crystal	symmetry	case	method	remark	result
DyNaSe2	R-3m, rhombohedral	Se vacancy (VSe)	r2SCAN+rVV10 with HSE06 band edges	further charges may be stable	zero-phonon transition energy for hole capture by the q = +1 defect 1.47 eV; reorganisation energy λ for hole capture by a centre of charge +1 0.57 eV; mean energy of the phonons coupled to hole capture by a centre of charge +1 17 meV; S (Huang–Rhys, lower bound) for h⁺ capture at q = +1 33.2; classical nonradiative hole-trapping barrier (defect charge +1 before capture) 0.36 eV; free-to-bound emission peak (radiative hole capture, initial q = +1) 0.90 eV
Mg2N2Sr	P-3m1, trigonal	substitutional C impurity at the N site (CN)	r2SCAN with HSE06 band edges	-	zero-phonon transition energy for hole capture by the q = -1 defect 1.47 eV; reorganisation energy λ for hole capture by a centre of charge -1 0.51 eV; mean energy of the phonons coupled to hole capture by a centre of charge -1 52 meV; S (Huang–Rhys, lower bound) for h⁺ capture at q = -1 9.9; classical nonradiative hole-trapping barrier (defect charge -1 before capture) 0.45 eV; free-to-bound emission peak (radiative hole capture, initial q = -1) 0.96 eV
CsAgO	I4/mmm	F on O's site	r2SCAN+rVV10 with HSE06 band edges	-	zero-phonon transition energy for hole capture by the q = 0 defect 1.81 eV; reorganisation energy λ for hole capture by a centre of charge 0 0.82 eV; mean energy of the phonons coupled to hole capture by a centre of charge 0 29 meV; S (Huang–Rhys, lower bound) for h⁺ capture at q = 0 28.0; classical nonradiative hole-trapping barrier (defect charge 0 before capture) 0.30 eV; free-to-bound emission peak (radiative hole capture, initial q = 0) 0.99 eV
BaF6Si	R-3m, rhombohedral	native F interstitial (F(i))	r2SCAN with HSE06 band edges	-	ZPL of the conduction-band-to-defect transition (initial charge state 0) 6.62 eV; E_rel (e⁻ capture at q = 0) 2.60 eV; average phonon energy for electron capture in charge state 0 53 meV; classical nonradiative multiphonon (NMP) barrier for electron capture in charge state 0 1.56 eV; emission peak energy for radiative electron capture in charge state 0 4.02 eV; full width at half maximum of the emission band at room temperature for electron capture at charge 0 0.99 eV
chalcopyrite-type GeP2Zn	-	H interstitial (H(i))	r2SCAN with HSE06 band edges	-	ZPL of the conduction-band-to-defect transition (initial charge state 0) 0.97 eV; E_rel (e⁻ capture at q = 0) 0.38 eV; average phonon energy for electron capture in charge state 0 96 meV; classical nonradiative multiphonon (NMP) barrier for electron capture in charge state 0 0.23 eV; emission peak energy for radiative electron capture in charge state 0 0.59 eV; full width at half maximum of the emission band at room temperature for electron capture at charge 0 0.46 eV
cubic TeZn	-	substitutional Ta impurity at the Zn site (TaZn)	DFT-HSE06	-	zero-phonon transition energy for hole capture by the q = 0 defect 1.68 eV; reorganisation energy λ for hole capture by a centre of charge 0 0.24 eV; mean energy of the phonons coupled to hole capture by a centre of charge 0 16 meV; S (Huang–Rhys, lower bound) for h⁺ capture at q = 0 15.3; classical nonradiative hole-trapping barrier (defect charge 0 before capture) 2.16 eV; free-to-bound emission peak (radiative hole capture, initial q = 0) 1.44 eV
melilite-type O7Si2Sr2Zn	-	substitutional Nd impurity at the Sr site (NdSr)	r2SCAN with HSE06 band edges	further charges may be stable	zero-phonon transition energy for hole capture by the q = 0 defect 5.16 eV; reorganisation energy λ for hole capture by a centre of charge 0 1.09 eV; mean energy of the phonons coupled to hole capture by a centre of charge 0 60 meV; S (Huang–Rhys, lower bound) for h⁺ capture at q = 0 18.1; classical nonradiative hole-trapping barrier (defect charge 0 before capture) 3.79 eV; free-to-bound emission peak (radiative hole capture, initial q = 0) 4.07 eV
MgNa4O6Te	C2, monoclinic	Na vacancy (VNa), at (0, 0, 0), Wyckoff 2a	r2SCAN with HSE06 band edges	further charges may be stable	ZPL of the conduction-band-to-defect transition (initial charge state 0) 2.92 eV; E_rel (e⁻ capture at q = 0) 1.43 eV; average phonon energy for electron capture in charge state 0 60 meV; HR factor S, lower limit (e⁻ capture, charge state 0) 23.9; classical nonradiative multiphonon (NMP) barrier for electron capture in charge state 0 0.38 eV; emission peak energy for radiative electron capture in charge state 0 1.48 eV
CdZn2Te3	Cc	interstitial Te	r2SCAN+rVV10 with HSE06 band edges	-	ZPL of the conduction-band-to-defect transition (initial charge state +1) 1.65 eV; E_rel (e⁻ capture at q = +1) 0.20 eV; average phonon energy for electron capture in charge state +1 18 meV; HR factor S, lower limit (e⁻ capture, charge state +1) 11.1; classical nonradiative multiphonon (NMP) barrier for electron capture in charge state +1 2.70 eV; emission peak energy for radiative electron capture in charge state +1 1.45 eV
B2BiLuO6	R-3, rhombohedral	B vacancy (VB)	r2SCAN with HSE06 band edges	-	ZPL of the conduction-band-to-defect transition (initial charge state -1) 3.26 eV; E_rel (e⁻ capture at q = -1) 3.27 eV
perovskite F3KMg	Pm-3m, cubic	native F interstitial (F(i))	r2SCAN with HSE06 band edges	-	ZPL of the conduction-band-to-defect transition (initial charge state 0) 6.34 eV; E_rel (e⁻ capture at q = 0) 2.72 eV; average phonon energy for electron capture in charge state 0 63 meV; HR factor S, lower limit (e⁻ capture, charge state 0) 43.4; classical nonradiative multiphonon (NMP) barrier for electron capture in charge state 0 1.21 eV; emission peak energy for radiative electron capture in charge state 0 3.63 eV
Si5O(PO4)6	R-3	N on O's site, site 18f at 0.02 0.82 0.41	r2SCAN with HSE06 band edges	-	ZPL of the conduction-band-to-defect transition (initial charge state 0) 5.21 eV; E_rel (e⁻ capture at q = 0) 1.45 eV; average phonon energy for electron capture in charge state 0 106 meV; HR factor S, lower limit (e⁻ capture, charge state 0) 13.8; classical nonradiative multiphonon (NMP) barrier for electron capture in charge state 0 2.43 eV; emission peak energy for radiative electron capture in charge state 0 3.76 eV